Calculated properties

* interstitial Si near the interface of SiO2 on Si3N4, 6.6 Å into the amorphous Si3N4 from interface 2, bonded to 4 N at charge +4, bonded to 1 H + 2 N + 1 Si at charge -2: TASK (remark: one site in one model; its rebonding leaves an atom further out short of a bond; the defect moves or rebonds away from this site; not converged with the cell's size; the same calculation in HSE06 missed its lab check) E(+2/0) − E_V, with E_V of amorphous Si3N4 1.55 eV